First-principles data

Crystal; Space group; Theory; Result
Ti3ScSrK3O10; Pm; r2SCAN; bulk modulus B0 79 GPa
Cd2Ge2Te3Se; R3m; r2SCAN+rVV10; calculated electronic band gap 1.20 eV